Simulation summary

crystal  case  method  remark  ε(+1/0) − E_VBM (monolayer MoS2) [eV]
V_S–H complex near the a-HfO2/1L-MoS2 interface  1.5 Å into the monolayer MoS2 from interface 1  HSE06+D3(BJ)  one site in one model; the passivant doesn't stay bonded at the defect; its depth differs with its charge; a broken-symmetry spin state; this method missed its lab check  1.29